Simulation summary

compound, space group, case, theory, remark, result
V4Cr2Mn3, P-3m1, -, PBEsol, -, frequency of the lowest Γ-point optical mode (negative values denote imaginary frequencies) 191.0 cm-1
AgCoCu2, "R3m, rhombohedral", -, r2SCAN, -, net spin moment 0.48 Bohr magnetons per atom
Al2AsGa2N3, "P1, triclinic", -, HISS, -, electronic density of states near the Fermi level (within about 0.4 eV) 0.020 states/eV per atom
Ni9W4, "R-3m, rhombohedral", -, PBEsol, -, electronic density of states near the Fermi level (within about 0.4 eV) 1.159 states/eV per atom; Hill-averaged shear modulus GH 109.2 GPa; aggregate Young's modulus Y (VRH) 290.1 GPa; C11 441.5 GPa; C12 220.7 GPa; C13 174.5 GPa
GaRu4Zr3, "R-3m, rhombohedral", "neutral Ga on the Ru site (Ga_{Ru}) (14-fold site), 32-atom cell, from the pure elements", r2SCAN, -, formation energy E_f 0.47 eV
Pt5W, "Cmmm, orthorhombic", -, PET-OMat-S (machine-learned potential), without LO-TO splitting, highest phonon wavenumber at q = 0 (without LO–TO splitting) 175 cm-1
BaCuPS4, "I-4, tetragonal", -, PET-OMat-S (machine-learned potential), -, Hill-averaged shear modulus GH 9.56 GPa; aggregate Young's modulus Y (VRH) 26.08 GPa; C11 63.69 GPa; C12 27.78 GPa; C13 28.11 GPa; C33 27.69 GPa
(010)-oriented AuCdKS2 surface, "P2/c, monoclinic", 10.7 Å film, PBEsol, -, surface energy per unit area 0.46 J/m2